DFT results

crystal	system	theory	remark	result
Si(100)-(2×1), with one Cl on each dimer atom	surface Si atom (bonded to 3 Si, and to C of the adsorbate; 1.9 Å below the adsorbate-free surface's top heavy atom) beside reacted ZnMe2 (split into CH3ClZn (with Cl from the slab, with no bond to the surface) and CH3 (on Si)), coverage 0.85 per nm²	PBEsol ΔSCF on r²SCAN+rVV10 geometries	its lab check passed, but had no case like this; other products may be lower	Si 2p3/2 BE (vs. E_vac of the adsorbate-free surface, one-point calibration to experiment) 105.14 eV; Si 2p3/2 core-level shift with respect to the substrate line 0.13 eV
clean Si₀.₅Ge₀.₅(100)-p(2×2) with buckled dimers	surface Si atom (bonded to 2 Si and Ge, and to N of the adsorbate; 0.7 Å below the adsorbate-free surface's top heavy atom) beside intact adsorbed N2H4, coverage 0.82 × 10¹⁴ cm⁻²	PBEsol ΔSCF on r²SCAN+rVV10 geometries	one random arrangement of the alloy	Si 2p3/2 BE (vs. E_vac of the adsorbate-free surface, one-point calibration to experiment) 104.80 eV; Si 2p3/2 core-level shift with respect to the substrate line 0.51 eV
silanol-terminated SiO₂ (α-cristobalite, (101) face) with 4.9 single ≡Si–OH sites per nm²	surface Si atom (bonded to 3 O, and to F of the adsorbate; 0.8 Å below the adsorbate-free surface's top heavy atom) beside adsorbed atomic F, coverage 0.61 × 10¹⁴ cm⁻²	HSE06 ΔSCF on r²SCAN+rVV10 geometries	its lab check passed, but had no case like this; at best metastable, as a reacted form is lower; a bond of the surface opens	Si 2p3/2 BE (vs. E_vac of the adsorbate-free surface, one-point calibration to experiment) 109.17 eV; Si 2p3/2 core-level shift with respect to the substrate line 0.48 eV
β-Si₃N₄ (10-10) surface without adsorbates	surface Si atom (bonded to 3 N, and to Br of the adsorbate; 0.4 Å above the adsorbate-free surface's top heavy atom) beside reacted HBr (split into Br (on Si) and H (on N)), coverage 0.76 × 10¹⁴ cm⁻²	HSE06 ΔSCF on r²SCAN+rVV10 geometries	its lab check passed, but had no case like this; other products may be lower	Si 2p3/2 BE (vs. E_vac of the adsorbate-free surface, one-point calibration to experiment) 108.08 eV; Si 2p3/2 core-level shift with respect to the substrate line 0.65 eV
hydroxylated α-Al2O3(0001), with 5.1 terminal OH and 5.1 bridging OH per nm²	Si atom (in C3H9Si; bonded to 3 C, and to O of the surface) of reacted SiMe3Cl (split into C3H9Si (on O) and Cl (on Al)), coverage 0.73 per nm²	PBEsol ΔSCF on r²SCAN+rVV10 geometries	its lab check passed, but had no case like this; other products may be lower	Si 2p3/2 BE (vs. E_vac of the adsorbate-free surface, one-point calibration to experiment) 107.29 eV